V<sub>2</sub>Ru<sub>3</sub>Ir<sub>3</sub> [P-6m2, no. 187], point defect Ir<sub>V</sub><sup>0</sup> (site 2 of 2), 24-atom supercell, elemental reference states by mBEEF (remark: doubtful: it includes the strain energy of another functional's geometry) => defect formation enthalpy ΔH<sub>f</sub> 0.55 eV
ordered In<sub>0.5</sub>Al<sub>0.5</sub>As<sub>0.5</sub>Sb<sub>0.5</sub> [P3m1, no. 156], point defect Al<sub>Sb</sub><sup>0</sup>, 36-atom supercell, elemental reference states by PBEsol (remark: doubtful) => defect formation enthalpy ΔH<sub>f</sub> 2.19 eV
NbMo<sub>2</sub>Se<sub>2</sub>Te<sub>4</sub> [P3m1, no. 156], point defect V<sub>Te</sub><sup>0</sup> (site 3 of 4), 36-atom supercell, elemental reference states by rVV10 => defect formation enthalpy ΔH<sub>f</sub> 2.39 eV
ordered MgSn<sub>0.5</sub>Si<sub>0.5</sub>N<sub>2</sub> [P222<sub>1</sub>, no. 17], point defect V<sub>Sn</sub><sup>0</sup>, 32-atom supercell, elemental reference states by r²SCAN+D3(BJ) (remark: doubtful: it includes the strain energy of another functional's geometry) => defect formation enthalpy ΔH<sub>f</sub> 7.56 eV